With transition-state theory on HSE06-D3(BJ)//r2SCAN+rVV10, we obtain for the reaction O-H* + MoCl5 → O-MoCl4* + HCl at a full inhibitor layer of butanoic acid (bound by nPrCOOH + OH* → C4H7O2* + H2O; 3.4 per nm²), less one molecule per cell, on OH-terminated amorphous SiO<sub>2</sub> (4.1 OH nm⁻²) (1.45 nm² slab cell, gas phase at 10 Pa) (remark: not checked against measurements; an unconfirmed saddle; one patch of a glass that a learned potential made; the separated products may be too high; the slab has a lower form; with estimated vibrations) a log10 of the net rate per site in s⁻¹, ignoring competing reactions (250 °C) of 1.1, a log10 of the net rate per site in s⁻¹, ignoring competing reactions (400 °C) of 0.7 and a log10 of the net rate per site in s⁻¹, ignoring competing reactions (550 °C) of 0.5. With transition-state theory on rev-vdW-DF2//r2SCAN+rVV10, we obtain for the reaction [C2H2N3]* + MoCl5 → Cl* + [C2H2N3]MoCl4 at a full inhibitor layer of 1,2,4-triazole (bound by triazole + NH2* → C2H2N3* + NH3; 3.4 per nm²) on amorphous Si<sub>3</sub>N<sub>4</sub> with surface densities of 4.3 NH<sub>2</sub> and 4.3 NH per nm² (1.16 nm² slab cell, gas phase at 10 Pa) (remark: not checked against measurements; from a constrained structure, not a true saddle; its edge-sharing tetrahedra may be unusually reactive; one patch of a glass that a learned potential made; the slab has a lower form; with estimated vibrations) a log10 of the net rate per site in s⁻¹, ignoring competing reactions (250 °C) of -12.3, a log10 of the net rate per site in s⁻¹, ignoring competing reactions (400 °C) of -10.0 and a log10 of the net rate per site in s⁻¹, ignoring competing reactions (550 °C) of -8.6. Calculations on the reaction Ru(tmm)(CO)3 → Ru(tmm)(CO)2* + CO* (Ru(tmm)(CO)3 = tricarbonyl(trimethylenemethane)ruthenium) at a full inhibitor layer of HCOOH (bound by HCOOH → CHO2* + ½ H2; 7.6 per nm²) on bare Ru(0001) (1.57 nm² cell, gas at 10 Pa) with transition-state theory on r2SCAN+rVV10 (remark: not checked against measurements; the inhibitors move aside, over an unknown barrier; with estimated vibrations) yield a log10 of the net rate per site in s⁻¹, ignoring competing reactions (150 °C) of -21.4, a log10 of the net rate per site in s⁻¹, ignoring competing reactions (250 °C) of -17.5 and a log10 of the net rate per site in s⁻¹, ignoring competing reactions (350 °C) of -14.9.